{"formula": "tetragonal LaAgSb2", "sg": "P4/nmm, No. 129", "case": "(1 0 1)-oriented surface", "xc": "r2SCAN", "E_surf [J m-2]": 0.82}
{"formula": "α-MnMoO4-type CrVO4", "case": "(0 0 1)-oriented surface", "xc": "r2SCAN+U", "E_surf [J m-2]": 0.89}
{"formula": "cubic Zn4B6O13", "sg": "I-43m, No. 217", "case": "(1 1 0)-oriented surface", "xc": "r2SCAN+rVV10", "E_surf [J m-2]": 1.48}
{"formula": "orthorhombic Rb2CrO4", "sg": "Pnma, No. 62", "case": "(1 0 2)-oriented surface, no spin", "xc": "r2SCAN", "E_surf [J m-2]": 0.28}
{"formula": "cubic ZrOSe", "sg": "P2_13, No. 198", "case": "(2 2 1)-oriented surface", "xc": "r2SCAN", "E_surf [J m-2]": 0.78}
{"formula": "orthorhombic CaSc2O4", "sg": "Pnma, No. 62", "case": "(1 0 1)-oriented surface", "xc": "r2SCAN", "E_surf [J m-2]": 1.50}
{"formula": "orthorhombic ScPt2In2", "sg": "Pmmn, No. 59", "case": "(0 1 2)-oriented surface", "xc": "r2SCAN+rVV10", "E_surf [J m-2]": 1.35}
{"formula": "Mo5Mn", "sg": "P4/mmm", "case": "(001) surface", "xc": "r2SCAN", "E_surf [J m-2]": 2.45}
{"formula": "NaGd4S5", "sg": "Immm", "case": "(010) surface", "xc": "r2SCAN", "E_surf [J m-2]": 0.64}
{"formula": "ScTi9N10", "sg": "P-1", "case": "(110) surface", "xc": "r2SCAN", "E_surf [J m-2]": 1.46}
{"formula": "triclinic Cu2ZnSnTe2Se2", "sg": "P1, No. 1", "case": "(2 1 -1)-oriented surface", "xc": "r2SCAN+rVV10", "remark": "may be polar", "E_surf [J m-2]": 0.52}
{"formula": "zinc-blende GaBi", "case": "(2 1 0)-oriented surface", "xc": "r2SCAN+rVV10", "E_surf [J m-2]": 0.61}